Simulation summary

formula & system & theory & remark & defect level (+2/0) above E$_{V}$ of germanium [eV] & depth of the (+2/0) transition level below the Ge conduction band edge [eV] & trap energy E$_{T}$ − E$_{V}$ for the +2/0 transition, with respect to the a-HfO$_{2}$ valence band [eV] & thermodynamic transition level (+2/0), energy below the conduction band minimum of amorphous HfO$_{2}$ [eV] \\
\hline
oxygen vacancy near the HfO$_{2}$/Ge(001) interface & 3.4 Å into the amorphous HfO2 from interface 1, the upper (001) face of Ge against HfO2, at a site bonded to 3 Hf & HSE06 & one site in one model; includes a wider rearrangement of the stack; the defect moves or rebonds away from this site; a lower structure may be missing; this method missed its lab check & 0.51 & 0.15 & 2.42 & 3.13 \\